DFT results

Task: estimate the hybrid DFT (HSE06) result for Ag3Pt5 (Amm2) (constrained to the Ag3Au5 lattice).
Answer: calculated E_gap 0.00 eV

Q: What does optB86b-vdW give for CdHg4Zn3Te8 (R3m)?
A: The calculated E_gap is 0.00 eV.

Q: What does DD-RSH-CAM give for KSr2O6I (R-3)?
A: The calculated E_gap is 7.09 eV.

Task: estimate the hybrid DFT (HSE06) result for Ta3W2Ti (P3m1).
Answer: calculated E_gap 0.00 eV

Task: estimate the DFT (LDA) result for InAu2AsS4 (P1) (at 6 GPa).
Answer: calculated E_gap 0.39 eV

Task: estimate the hybrid DFT (HSE06) result for Ba4RhAsBrCl (P2/m) (+2% axial strain in the [010] direction).
Answer: calculated E_gap 1.23 eV

Task: estimate the hybrid DFT (HSE06) result for InGa2As2Sb (P3m1).
Answer: calculated E_gap 0.00 eV

Task: estimate the DD-RSH-CAM result for RbNaTeCl6 (P312) (uniaxial [1-100] strain of -3.6%, laterally clamped).
Answer: calculated E_gap 5.38 eV

Task: estimate the DFT-PBEsol result for YNiAgZn (R3m).
Answer: calculated E_gap 0.00 eV

Q: What does DD-r2SCANH give for BaCd2O3 (P-3m1) (on the lattice of SrCd2O3)?
A: The calculated E_gap is 2.91 eV.

Task: estimate the DFT-PBEsol result for VIr5 (Cmmm) (remark: doubtful: it relaxed to a cell whose proportions differ from the given one's by over 8%).
Answer: calculated E_gap 0.00 eV

Task: estimate the hybrid DFT (HSE06) result for Sr3S2Te (P-3m1).
Answer: calculated E_gap 2.37 eV